First-principles data

Task: estimate the GGA-PBEsol result for LiNaPb2Br6 [R3, #146].
Answer: theoretical band gap 3.06 eV

Q: What does GGA-PBEsol give for a (100)-cut slab of CaAu2In2 (thickness ≈ 9 Å, indices referred to the ordered cell, Ge substituted for the outermost In) (remark: doubtful)?
A: The density of states within about 0.2 eV of the Fermi level is 0.565 states/eV per atom.

Q: What does r2SCAN meta-GGA give for the MgPt5Pd2 (100) surface [I4/mmm, #139] (5.8 Å thick film)?
A: The density of states within about 0.2 eV of the Fermi level is 1.308 states/eV per atom.

Q: What does r2SCAN meta-GGA give for the Au5Zn4Ge (101) surface [P4/mmm, #123] (6.3 Å thick film)?
A: The density of states within about 0.2 eV of the Fermi level is 0.369 states/eV per atom.

Task: estimate the GGA-PBEsol result for WTi3Mo2C6 [C2/m, #12].
Answer: volume 10.0 Å³ per atom

Q: What does r2SCAN+D4 give for a two-dimensional (2D) nanosheet of AgCuS6 [C2/m, #12] (N = 2 layers) (remark: doubtful: the cells may differ in a second way, such as a distortion that only some of them made, so their differences needn't come from the stated change)?
A: The cleavage energy is 0.24 J/m².

Task: estimate the HSEsol result for Sr2Pd4As3 [C2].
Answer: density of states within about 0.4 eV of the Fermi level 0.294 states/eV per atom

Task: estimate the r2SCAN meta-GGA result for the (100) surface of Ag7Cu2 [P-1] (19.2 Å film) (remark: doubtful: a label or description may not fit the structure that was computed).
Answer: work function 4.13 eV

Q: What does GGA-PBEsol give for the neutral copper interstitial in Na2LiIrCl6 [R3, #146] (relative to the pure elements, supercell of 40 atoms)?
A: The formation energy is 2.03 eV.

Task: estimate the HSE06 hybrid DFT result for the Sc4FeTe (001) surface [C2/c, #15] (7.6 Å thick film).
Answer: theoretical band gap 0.00 eV

Q: What does rVV10 give for Bi2Sb2Se3Te3 [P2/m, #10]?
A: The formation energy is -0.22 eV per atom.

Q: What does r2SCAN meta-GGA give for the Sr6MgAg (100) surface [I4/mmm, #139] (11.4 Å thick film)?
A: The mean distance to the nearest neighbour is 3.574 Å, the distance between the film's outermost nuclei is 8.875 Å and the shortest distance between two atoms is 3.182 Å.